r²SCAN+rVV10 gives a neutral Ge atom on C's site in C(001)-(2×1):H (1.01 nm² surface cell) a Bader charge of Ge in the topmost layer of 1.41 e, a second-layer Ge Bader charge of 1.54 e, a Bader charge of the Ge atom (in the third atomic layer (between the dimer rows)) of 1.67 e, a Bader charge of the Ge atom (in the third atomic layer (under a dimer row)) of 1.71 e, a Bader charge of the Ge atom (in the fourth atomic layer (between the dimer rows)) of 1.68 e and a Bader charge of the Ge atom (in the fourth atomic layer (under a dimer row)) of 1.71 e.
r²SCAN+rVV10 gives a top Ge atom (originally bonded to 5 O) carrying 2 HCOO (the surface has 2 H on its O atoms) on clean rutile GeO2(110) surface (1.43 nm² surface cell) (remark: a state may be metastable; sensitive to the slab's thickness) an atomic charge of Ge from Bader analysis of 2.52 e, a total Bader charge of the ligands of -1.29 e, an outward shift of the Ge atom of 0.71 Å, a bond length from the Ge atom to its nearest bonded surface atom of 1.87 Å and a remaining back-bond count of the Ge atom to the surface of 4.